Simulation summary

| formula | space group | system | measured | method | theoretical band gap [eV] |
|---|---|---|---|---|---|
| rock-salt LiCl | Fm-3m | - | band gap 9.4 eV (NaCl structure) | HSE06@PBE | 7.68 |
| Br₆Mg₂Sn | C2/m, #12 | two-dimensional (2D) nanosheet, 1 layer thick | - | PBE0@PBE | 4.36 |
| hexagonal-diamond germanium | P6₃/mmc, #194 | (11-20) slab, H-terminated 8.1 Å slab | - | DFT-HSE06 | 1.99 |
| Mg5ZnO6 | Cmmm | (010) surface, 12.7 Å film | - | DFT-HSE06 | 3.95 |